First-principles data

With rev-vdW-DF2//r2SCAN+rVV10, we obtain for the reaction Hf(Me2amd)* + F* + H(Me2amd)(g) → Hf(Me2amd)2* + HF(g) (Me2amd = N,N'-dimethylacetamidinate) at a top Hf atom (originally bonded to 6 F; already out on the surface, 6.3 Å from its lattice site) on m-HfO2(-111) fluorinated to 18.3 F per nm² (1.31 nm² supercell with the surface rebuilt) (remark: not checked against measurements; includes a rearrangement of the surface; the surface has many rebuilt forms, and lower ones may exist; the surface is metastable, as it has a lower form) a reaction energy of the ligand's uptake of -0.63 eV.

With HSE06-D3(BJ)//r2SCAN+rVV10, we obtain for the reaction Co* + NMe3(g) → Co(NMe3)* at the added Co atom (originally bonded to 4 Cl) on CoCl2(10-14) + 1 CoCl2 unit (1.49 nm² supercell) (remark: not checked against measurements) a reaction energy of the ligand's uptake of -2.01 eV.

Calculations on the reaction Al(OiPr)* + F* + iPrOH(g) → Al(OiPr)2* + HF(g) at a top Al atom (originally bonded to 6 F) on α-AlF3(01-12) at its sixfold site (1.92 nm² cell) with ωB97M-V//r2SCAN+rVV10 (remark: not checked against measurements; a state may be metastable) yield a reaction energy of the ligand's uptake of 0.44 eV.

Calculations on the reaction Al* + F* + H2O(g) → Al(OH)* + HF(g) at a top Al atom (originally bonded to 3 F and 3 O) on fluorinated α-Al2O3(0001), with 10.2 F per nm² (in a rebuilt form of the surface, 1.37 nm² cell) with RPBE//r2SCAN+rVV10 (remark: not checked against measurements; the surface has many rebuilt forms, and lower ones may exist) yield a reaction energy of the ligand's uptake of -0.08 eV.

With ωB97M-V//r2SCAN+rVV10, we obtain for the reaction Mn* + dmpe(g) → Mn(dmpe)* (dmpe = 1,2-bis(dimethylphosphino)ethane) at a top Mn atom (originally bonded to 5 Cl) on MnCl2(10-14) (1.58 nm² cell) (remark: not checked against measurements) a reaction energy of the ligand's uptake of -2.09 eV.